Calculated properties

Task: estimate the PBE0-D3(BJ) result for the gas-phase reaction TeHI → Te + HI.
Answer: magnitude of the imaginary vibrational frequency at the first-order saddle point 350 cm-1, Te···H separation in the TS structure for the bond undergoing scission 2.580 Å, Te···I separation in the TS structure for the bond undergoing scission 3.240 Å and forming I-H bond length in the transition state 1.638 Å

Task: estimate the PBE0-D3(BJ) result for the gas-phase reaction SiMe3(OMe) + H2O → SiMe2(OH)(OMe) + CH4.
Answer: magnitude of the imaginary vibrational frequency at the first-order saddle point 860 cm-1, O···H separation in the TS structure for the bond undergoing scission 1.083 Å, Si···C separation in the TS structure for the bond undergoing scission 2.235 Å, forming C-H bond length in the transition state 1.533 Å and forming Si-O bond length in the transition state 1.913 Å

Task: estimate the PBE0-D3(BJ) result for the gas-phase reaction ZnMe(NiPr2) → ZnMe(NHiPr) + propene.
Answer: magnitude of the imaginary vibrational frequency at the first-order saddle point 985 cm-1, C···H separation in the TS structure for the bond undergoing scission 1.708 Å, N···C separation in the TS structure for the bond undergoing scission 1.547 Å and forming N-H bond length in the transition state 1.148 Å

Q: What does PBE0-D3(BJ) give for the gas-phase reaction Nb(CH3O)5 → Nb(CH3O)3(HCHO) + CH3OH?
A: The ν‡ (magnitude of the imaginary frequency) is 1298 cm-1, the TS C···H distance (bond cleavage) is 1.41 Å, the TS Nb···O distance (bond cleavage) is 2.217 Å and the O-H bond length in the transition state (forming bond) is 1.287 Å.

Q: What does PBE0-D3(BJ) give for the gas-phase reaction Pt(acac)2 → Pt(acac)(CH3) + CH3C(O)CHCO (acac: acetylacetonate) (remark: a bond opens before this saddle, over an unknown barrier)?
A: The ν‡ (magnitude of the imaginary frequency) is 458 cm-1, the C–C distance at the transition state (breaking bond) is 1.743 Å, the TS Pt···O distance (bond cleavage) is 1.986 Å and the Pt-C bond length in the transition state (forming bond) is 2.195 Å.

Q: What does PBE0-D3(BJ) give for the gas-phase reaction SnH3(OiPr) → SnH3(OH) + propene?
A: The magnitude of the imaginary vibrational frequency at the first-order saddle point is 1783 cm-1, the C···H separation in the TS structure for the bond undergoing scission is 1.401 Å, the O···C separation in the TS structure for the bond undergoing scission is 1.872 Å and the forming O-H bond length in the transition state is 1.231 Å.

Q: What does PBE0-D3(BJ) give for the gas-phase reaction V(NiPr2)4 → VH(NiPr2)3 + iPrN=CMe2?
A: The magnitude of the imaginary vibrational frequency at the first-order saddle point is 329 cm-1, the C···H separation in the TS structure for the bond undergoing scission is 1.668 Å, the V···N separation in the TS structure for the bond undergoing scission is 2.512 Å and the forming V-H bond length in the transition state is 1.683 Å.

Task: estimate the PBE0-D3(BJ) result for the gas-phase reaction GaMe2(NEtMe) → GaMe2(NHMe) + C2H4.
Answer: magnitude of the imaginary vibrational frequency at the first-order saddle point 709 cm-1, C···H separation in the TS structure for the bond undergoing scission 1.754 Å, N···C separation in the TS structure for the bond undergoing scission 1.541 Å and forming N-H bond length in the transition state 1.127 Å

Q: What does PBE0-D3(BJ) give for the gas-phase reaction PtCp2 + H2O → PtCp(OH) + CpH?
A: The magnitude of the imaginary vibrational frequency at the first-order saddle point is 1174 cm-1, the O···H separation in the TS structure for the bond undergoing scission is 1.252 Å, the Pt···C separation in the TS structure for the bond undergoing scission is 3.061 Å, the forming C-H bond length in the transition state is 1.359 Å and the forming Pt-O bond length in the transition state is 2.050 Å.

Task: estimate the PBE0-D3(BJ) result for the gas-phase reaction SiCl3OC(CH3)(CHC(CH3)(O)) → CH3CCC(CH3)O + SiCl3OH.
Answer: ν‡ (magnitude of the imaginary frequency) 1327 cm-1, TS C···H distance (bond cleavage) 1.222 Å, TS C···O distance (bond cleavage) 2.179 Å and O-H bond length in the transition state (forming bond) 1.462 Å

Q: What does PBE0-D3(BJ) give for the gas-phase reaction Al(CH3CH(CH2)CH3)2(CH3O) → Al(CH3CH(CH2)CH3)(CH3O)(CH3) + CH3CHCH2?
A: The ν‡ (magnitude of the imaginary frequency) is 459 cm-1, the C–C distance at the transition state (breaking bond) is 2.144 Å, the TS Al···C distance (bond cleavage) is 2.023 Å and the Al-C bond length in the transition state (forming bond) is 2.103 Å.

Q: What does PBE0-D3(BJ) give for the gas-phase reaction Ca(iPr-amd)2 + H2O → Ca(OH)(iPr-amd) + HiPr-amd (iPr-amd: N,N'-diisopropylacetamidinato)?
A: The magnitude of the imaginary vibrational frequency at the first-order saddle point is 684 cm-1, the O···H separation in the TS structure for the bond undergoing scission is 1.170 Å, the Ca···N separation in the TS structure for the bond undergoing scission is 2.665 Å, the forming N-H bond length in the transition state is 1.332 Å and the forming Ca-O bond length in the transition state is 2.260 Å.

Q: What does PBE0-D3(BJ) give for the gas-phase reaction SiEt4 + H2S → SiEt3(SH) + C2H6?
A: The magnitude of the imaginary vibrational frequency at the first-order saddle point is 438 cm-1, the S···H separation in the TS structure for the bond undergoing scission is 1.916 Å, the Si···C separation in the TS structure for the bond undergoing scission is 2.226 Å, the forming C-H bond length in the transition state is 1.255 Å and the forming Si-S bond length in the transition state is 2.836 Å.

Q: What does PBE0-D3(BJ) give for the gas-phase reaction Si(nPr)(OMe)3 → SiH(nPr)(OMe)2 + HCHO?
A: The magnitude of the imaginary vibrational frequency at the first-order saddle point is 405 cm-1, the C···H separation in the TS structure for the bond undergoing scission is 1.434 Å, the Si···O separation in the TS structure for the bond undergoing scission is 2.266 Å and the forming Si-H bond length in the transition state is 1.610 Å.

Task: estimate the PBE0-D3(BJ) result for the gas-phase reaction SbH2(NHMe) → SbH3 + HN=CH2.
Answer: magnitude of the imaginary vibrational frequency at the first-order saddle point 856 cm-1, C···H separation in the TS structure for the bond undergoing scission 2.065 Å, Sb···N separation in the TS structure for the bond undergoing scission 2.171 Å and forming Sb-H bond length in the transition state 2.097 Å

Q: What does PBE0-D3(BJ) give for the gas-phase reaction Si(NMe2)3(OtBu) → Si(NMe2)3(OH) + Me2C=CH2?
A: The magnitude of the imaginary vibrational frequency at the first-order saddle point is 1395 cm-1, the C···H separation in the TS structure for the bond undergoing scission is 1.258 Å, the O···C separation in the TS structure for the bond undergoing scission is 2.172 Å and the forming O-H bond length in the transition state is 1.398 Å.

Task: estimate the PBE0-D3(BJ) result for the gas-phase reaction NHCHCHNH → NHCHCN + H2.
Answer: ν‡ (magnitude of the imaginary frequency) 2192 cm-1, TS C···H distance (bond cleavage) 1.512 Å, TS N···H distance (bond cleavage) 1.412 Å and TS distance of the nascent H–H bond 1.11 Å

Q: What does PBE0-D3(BJ) give for the gas-phase reaction Zn(OEt)2 → Zn(OH)(OEt) + C2H4?
A: The magnitude of the imaginary vibrational frequency at the first-order saddle point is 1588 cm-1, the C···H separation in the TS structure for the bond undergoing scission is 1.532 Å, the O···C separation in the TS structure for the bond undergoing scission is 1.711 Å and the forming O-H bond length in the transition state is 1.151 Å.

Q: What does PBE0-D3(BJ) give for the gas-phase reaction ZnMe(NHiPr) → ZnHMe + HN=CMe2?
A: The magnitude of the imaginary vibrational frequency at the first-order saddle point is 641 cm-1, the C···H separation in the TS structure for the bond undergoing scission is 1.669 Å, the Zn···N separation in the TS structure for the bond undergoing scission is 2.041 Å and the forming Zn-H bond length in the transition state is 1.674 Å.

Q: What does PBE0-D3(BJ) give for the gas-phase reaction Ni(dmap)2 + H2 → NiH(dmap) + Hdmap (dmap: 1-dimethylamino-2-propoxo) (remark: a ground state's spin is unsure)?
A: The magnitude of the imaginary vibrational frequency at the first-order saddle point is 1154 cm-1, the H-H distance of the breaking bond at the TS is 1.013 Å, the Ni···O separation in the TS structure for the bond undergoing scission is 2.156 Å, the forming O-H bond length in the transition state is 1.261 Å and the forming Ni-H bond length in the transition state is 1.826 Å.

Q: What does PBE0-D3(BJ) give for the gas-phase reaction Cu(hfac)2 + H2 → CuH(hfac) + Hhfac (hfac: hexafluoroacetylacetonato)?
A: The magnitude of the imaginary vibrational frequency at the first-order saddle point is 761 cm-1, the H-H distance of the breaking bond at the TS is 0.961 Å, the Cu···O separation in the TS structure for the bond undergoing scission is 2.960 Å, the forming O-H bond length in the transition state is 1.285 Å and the forming Cu-H bond length in the transition state is 1.617 Å.

Q: What does PBE0-D3(BJ) give for the gas-phase reaction Sn(tBu)4 → SnH(tBu)3 + Me2C=CH2?
A: The magnitude of the imaginary vibrational frequency at the first-order saddle point is 1112 cm-1, the C···H separation in the TS structure for the bond undergoing scission is 1.607 Å, the Sn···C separation in the TS structure for the bond undergoing scission is 2.715 Å and the forming Sn-H bond length in the transition state is 1.903 Å.

Q: What does PBE0-D3(BJ) give for the gas-phase reaction ZrCp(OtBu)3 → ZrCp(OH)(OtBu)2 + Me2C=CH2?
A: The magnitude of the imaginary vibrational frequency at the first-order saddle point is 1484 cm-1, the C···H separation in the TS structure for the bond undergoing scission is 1.249 Å, the O···C separation in the TS structure for the bond undergoing scission is 2.169 Å and the forming O-H bond length in the transition state is 1.425 Å.

Q: What does PBE0-D3(BJ) give for the gas-phase reaction ZrCp2Me2 + NH3 → ZrCp2Me(NH2) + CH4?
A: The magnitude of the imaginary vibrational frequency at the first-order saddle point is 1314 cm-1, the N···H separation in the TS structure for the bond undergoing scission is 1.308 Å, the Zr···C separation in the TS structure for the bond undergoing scission is 2.615 Å, the forming C-H bond length in the transition state is 1.380 Å and the forming Zr-N bond length in the transition state is 2.304 Å.

Q: What does PBE0-D3(BJ) give for the gas-phase reaction NiCp2 + HF → NiCpF + CpH?
A: The magnitude of the imaginary vibrational frequency at the first-order saddle point is 716 cm-1, the F···H separation in the TS structure for the bond undergoing scission is 1.296 Å, the Ni···C separation in the TS structure for the bond undergoing scission is 3.097 Å, the forming C-H bond length in the transition state is 1.280 Å and the forming Ni-F bond length in the transition state is 1.933 Å.

Q: What does PBE0-D3(BJ) give for the gas-phase reaction TeH(OtBu) → TeH(OH) + Me2C=CH2?
A: The magnitude of the imaginary vibrational frequency at the first-order saddle point is 1390 cm-1, the C···H separation in the TS structure for the bond undergoing scission is 1.306 Å, the O···C separation in the TS structure for the bond undergoing scission is 2.104 Å and the forming O-H bond length in the transition state is 1.307 Å.

Task: estimate the PBE0-D3(BJ) result for the gas-phase reaction AlHMe2 + H2O → AlMe2(OH) + H2.
Answer: magnitude of the imaginary vibrational frequency at the first-order saddle point 1179 cm-1, O···H separation in the TS structure for the bond undergoing scission 1.216 Å, Al···H separation in the TS structure for the bond undergoing scission 1.785 Å, TS H-H distance (new bond) 1.074 Å and forming Al-O bond length in the transition state 1.888 Å

Q: What does PBE0-D3(BJ) give for the gas-phase reaction Ta(OMe)5 + NH3 → Ta(NH2)(OMe)4 + MeOH?
A: The magnitude of the imaginary vibrational frequency at the first-order saddle point is 850 cm-1, the N···H separation in the TS structure for the bond undergoing scission is 1.354 Å, the Ta···O separation in the TS structure for the bond undergoing scission is 2.256 Å, the forming O-H bond length in the transition state is 1.151 Å and the forming Ta-N bond length in the transition state is 2.179 Å.

Task: estimate the PBE0-D3(BJ) result for the gas-phase reaction SiH3Me + HF → SiH2MeF + H2.
Answer: magnitude of the imaginary vibrational frequency at the first-order saddle point 1091 cm-1, F···H separation in the TS structure for the bond undergoing scission 1.218 Å, Si···H separation in the TS structure for the bond undergoing scission 1.708 Å, TS H-H distance (new bond) 0.959 Å and forming Si-F bond length in the transition state 1.973 Å

Q: What does PBE0-D3(BJ) give for the gas-phase reaction SiHCl3 → SiCl2 + HCl?
A: The magnitude of the imaginary vibrational frequency at the first-order saddle point is 953 cm-1, the Si···H separation in the TS structure for the bond undergoing scission is 1.642 Å, the Si···Cl separation in the TS structure for the bond undergoing scission is 2.517 Å and the forming Cl-H bond length in the transition state is 1.577 Å.

Q: What does PBE0-D3(BJ) give for the gas-phase reaction Si3H8 + H2O → SiH2(SiH3)(OH) + SiH4?
A: The magnitude of the imaginary vibrational frequency at the first-order saddle point is 429 cm-1, the O···H separation in the TS structure for the bond undergoing scission is 1.051 Å, the Si-Si distance of the breaking bond at the TS is 2.855 Å, the forming Si-H bond length in the transition state is 2.113 Å and the forming Si-O bond length in the transition state is 1.852 Å.

Q: What does PBE0-D3(BJ) give for the gas-phase reaction Co(acac)(C2H4)2 + H2 → CoH(C2H4)2 + Hacac (acac: acetylacetonato) (remark: a ground state's spin is unsure)?
A: The magnitude of the imaginary vibrational frequency at the first-order saddle point is 896 cm-1, the H-H distance of the breaking bond at the TS is 1.021 Å, the Co···O separation in the TS structure for the bond undergoing scission is 3.148 Å, the forming O-H bond length in the transition state is 1.213 Å and the forming Co-H bond length in the transition state is 1.638 Å.